DFT results

compound & symmetry & system & method & d$_{min}$(F-Ti) [angstrom] & d$_{min}$(F-N) [angstrom] & d$_{min}$(F-C) [angstrom] & F offset from the closest perfect-lattice N position (a vacancy) [angstrom] \\
\hline
Ti$_2$CN & I4$_1$/amd, tetragonal & interstitial F (F$_\text{i}$) diffusion, F on a N site with the N atom pushed out at rest, highest saddle for 3D diffusion, F coordinated by 3 Ti, 2 N and 2 C, host N displaced from lattice sites & r2SCAN meta-GGA & 1.94 & 2.01 & 2.32 & 1.08 \\